DFT results

CeSe4Cl6 (space group P-1, no. 2)
functional: HSE06
calculated minimum direct energy gap: 2.28 eV
calculated electronic band gap E$_{g}$ with SOC included: 2.07 eV

Bi$_{3}$InS$_{6}$ (space group P2$_{1}$/m)
functional: HSE06
calculated minimum direct energy gap: 1.45 eV
calculated electronic band gap E$_{g}$ with SOC included: 0.93 eV
calculated SOC-corrected minimum direct gap: 1.01 eV

Ba2Eu2BiAsO (space group I4mm)
functional: HSE06
calculated minimum direct energy gap: 0.26 eV

BaSrAm$_{2}$O$_{6}$ (space group P2$_{1}$/m)
functional: r²SCAN
calculated minimum direct energy gap: 0.83 eV
calculated electronic band gap E$_{g}$ with SOC included: 0.65 eV

K$_{2}$AgPS$_{4}$ (space group P$\bar{1}$)
functional: HSE06
calculated minimum direct energy gap: 3.47 eV
calculated electronic band gap E$_{g}$ with SOC included: 3.42 eV

CsZn4(BO3)(PO4)2 (space group P2_1/m)
functional: HSE06
calculated minimum direct energy gap: 5.58 eV
calculated electronic band gap E$_{g}$ with SOC included: 5.48 eV

La$_{5}$AlSi$_{2}$O$_{13}$ (space group Pm)
functional: HSE06
calculated minimum direct energy gap: 6.15 eV
calculated electronic band gap E$_{g}$ with SOC included: 6.11 eV

MgNb$_{3}$O$_{8}$ (space group Cm)
functional: HSE06
calculated minimum direct energy gap: 0.81 eV